| Compound | System | Functional | Remark | ΔH_298 with respect to the isolated reactants [kJ mol⁻¹] |
|---|---|---|---|---|
| product complex of the gas-phase silylation CoCp2 + SiH4 → Co(SiH3)Cp + CpH | doublet | ωB97M-V//ωB97X-D3(BJ) | not checked against measurements | 55.0 |